We ran GGA-PBEsol on neutral As on the Sb site in ordered AlP0.5As0.25Sb0.25 [I-4, tetragonal] (40-atom cell, μi = μi(pure element)) and found that its formation energy is -0.74 eV.